Simulation summary

Calculations on Ni$_{15}$HfSi$_4$ [P4/mmm] with r²SCAN yield a colour CIELAB (L*) of 84, a colour CIELAB (a*) of -1, a colour CIELAB (b*) of 9 and a colour CIELAB (C*) of 9.
Calculations on Al$_3$PtSc$_3$Si$_2$ [P-62m] with r²SCAN yield a colour CIELAB (L*) of 78, a colour CIELAB (a*) of -4, a colour CIELAB (b*) of 3 and a colour CIELAB (C*) of 5.
With r²SCAN, we obtain for Ca2MgZn5 [Cmcm] a colour CIELAB (L*) of 87, a colour CIELAB (a*) of 1, a colour CIELAB (b*) of 9 and a colour CIELAB (C*) of 9.
Calculations on ZnTiZr$_4$ [Cmmm] with r²SCAN yield a colour CIELAB (L*) of 81, a colour CIELAB (a*) of -1, a colour CIELAB (b*) of 2 and a colour CIELAB (C*) of 2.